According to r2SCAN, Ti2Rh5As in Pbam has an electron occupation of the 4p subshell per arsenic atom of 3.5 and a band center ε_4p − E_F of occupied As states of -5.63 eV.
According to r2SCAN, Sc5HfIn6 in Immm has an electron occupation of the 5p subshell per indium atom of 2.4 and a band center ε_5p − E_F of occupied In states of -2.71 eV.
At the r2SCAN level, MnPt5 in C2/m shows an electron occupation of the 3d subshell per manganese atom of 5.4, a band center ε_3d − E_F of occupied Mn states of -2.95 eV, an electron occupation of the 5d subshell per platinum atom of 9.0 and a band center ε_5d − E_F of occupied Pt states of -3.39 eV.
At the r2SCAN level, Ti4VSe8 in C2/m shows an electron occupation of the 3d subshell per titanium atom of 2.7, a band center ε_3d − E_F of occupied Ti states of -2.93 eV, an electron occupation of the 3d subshell per vanadium atom of 3.8, a band center ε_3d − E_F of occupied V states of -1.80 eV, an electron occupation of the 4p subshell per selenium atom of 4.6 and a band center ε_4p − E_F of occupied Se states of -3.57 eV.
At the r2SCAN level, NaTl2RhF6 in Fm-3m shows an electron occupation of the 2p subshell per fluorine atom of 5.6 and a band center ε_2p − E_VBM of occupied F states of -4.10 eV.
At the r2SCAN level, LaNiRh in Imma shows an electron occupation of the 4d subshell per rhodium atom of 8.3 and a band center ε_4d − E_F of occupied Rh states of -2.55 eV.
According to r2SCAN, FeCoIr2Be2Si2 in P-4m2 has an electron occupation of the 3d subshell per iron atom of 7.1, a band center ε_3d − E_F of occupied Fe states of -1.54 eV, an electron occupation of the 3d subshell per cobalt atom of 8.0, a band center ε_3d − E_F of occupied Co states of -2.00 eV, an electron occupation of the 5d subshell per iridium atom of 8.1 and a band center ε_5d − E_F of occupied Ir states of -4.20 eV.
At the r2SCAN+U+rVV10 level, MnSnF4 in C2 shows an electron occupation of the 2p subshell per fluorine atom of 5.7 and a band center ε_2p − E_VBM of occupied F states of -4.47 eV.
At the r2SCAN level, NiPd2Ga8 in C2/m shows an electron occupation of the 3d subshell per nickel atom of 8.9, a band center ε_3d − E_F of occupied Ni states of -2.54 eV, an electron occupation of the 4d subshell per palladium atom of 9.2, a band center ε_4d − E_F of occupied Pd states of -3.95 eV, an electron occupation of the 4s subshell per gallium atom of 1.1 and a band center ε_4s − E_F of occupied Ga states of -6.42 eV.
At the r2SCAN level, ScIrSn in P6_3/mmc shows an electron occupation of the 3d subshell per scandium atom of 1.9, a band center ε_3d − E_F of occupied Sc states of -2.44 eV, an electron occupation of the 5d subshell per iridium atom of 8.2, a band center ε_5d − E_F of occupied Ir states of -2.67 eV, an electron occupation of the 5s subshell per tin atom of 1.4 and a band center ε_5s − E_F of occupied Sn states of -8.43 eV.
According to r2SCAN, Y3RhPt2InGe2 in Amm2 has an electron occupation of the 4d subshell per yttrium atom of 2.1, a band center ε_4d − E_F of occupied Y states of -2.80 eV, an electron occupation of the 4d subshell per rhodium atom of 8.4, a band center ε_4d − E_F of occupied Rh states of -2.59 eV, an electron occupation of the 5d subshell per platinum atom of 9.0 and a band center ε_5d − E_F of occupied Pt states of -3.59 eV.
According to r2SCAN+rVV10, C10H12IN3 in P-1 has an electron occupation of the 2p subshell per carbon atom of 2.8, a band center ε_2p − E_VBM of occupied C states of -5.41 eV, an electron occupation of the 1s subshell per hydrogen atom of 0.7, a band center ε_1s − E_VBM of occupied H states of -6.07 eV, an electron occupation of the 2p subshell per nitrogen atom of 2.4 and a band center ε_2p − E_VBM of occupied N states of -5.98 eV.